HSE06-D3(BJ)//r²SCAN+rVV10 predicts that the reaction Zr-O-H* + TiCl4 → Zr-O-TiCl3* + HCl (next cycle's ligand exchange; following O-H* + ZrCl4 → O-ZrCl3* + HCl and then O-ZrCl3* + H2O → O-ZrCl2(OH)* + HCl and then O-ZrCl2(OH)* + H2O → O-ZrCl(OH)2* + HCl and then O-ZrCl(OH)2* + H2O → O-Zr(OH)3* + HCl; the grafted Zr is bonded to one O and one OH of the surface) on (101)-oriented alpha-cristobalite SiO2 with a silanol number of 4.9 OH/nm2 (all single silanols) (1.63 nm² supercell) (remark: r2SCAN+rVV10 missed its lab check on barriers; other bonds change too) has an activation energy from the adsorbed state of 1.23 eV, an ETS relative to the separated reactants of -0.33 eV, a reverse barrier height measured from the adsorbed product state of 0.25 eV and an overall barrier for reaction and desorption, taken as the largest uphill energy difference from any earlier to any later state of 1.24 eV.
HSE06-D3(BJ)//r²SCAN+rVV10 gives the etch step (*Ge)GeBr3 + HBr(g) → *GeH + GeBr4(g) (HBr breaking the last Ge-Ge back bond; once the site has reacted with 2 HBr) on Ge(100)-(2×1), with one Br on each dimer atom (1.28 nm² cell) (remark: r2SCAN+rVV10 missed its lab check on barriers; a barrierless path may exist; a higher saddle may lie on the way; includes the strain of a crowded layer; the saddle covers only a later part of the step) an activation energy from the adsorbed state of 0.96 eV, a barrier height relative to the separated reactants of 0.73 eV and an overall reaction barrier, taken as the greatest climb from any state to a later one on the energy profile including desorption of 0.96 eV.
r²SCAN+rVV10 predicts that the reaction N-SiH2(NH2)* + NH3 → N-SiH(NH2)2* + H2 (co-reactant's ligand exchange; following N-H* + SiH2(NEt2)2 → N-SiH2(NEt2)* + HNEt2 and then N-SiH2(NEt2)* + NH3 → N-SiH2(NH2)* + HNEt2; the grafted Si is bonded to one NH of the surface) on (0001)-oriented beta-Si3N4 with surface concentrations of 6.0 NH2/nm2 and 6.0 NH/nm2 (1.50 nm² supercell) (remark: this method missed its lab check on barriers) has an activation energy from the adsorbed state of 1.46 eV, an ETS relative to the separated reactants of 1.02 eV and a reverse barrier height measured from the adsorbed product state of 1.61 eV.
r²SCAN+rVV10 gives the etch step (*Si)2(*SiI)SiI + H2O(g) → (*Si)2(*SiI)Si(OH) + HI(g) (H2O replacing I) on Si(100)-(2×1), with one I on each dimer atom (1.18 nm² cell) (remark: this method missed its lab check on barriers; a higher saddle may lie on the way; includes the strain of a crowded layer) an activation energy from the adsorbed state of 0.93 eV, a barrier height relative to the separated reactants of 0.73 eV, an activation energy of the reverse reaction starting from the adsorbed products of 1.13 eV and an overall reaction barrier, taken as the greatest climb from any state to a later one on the energy profile including desorption of 0.93 eV.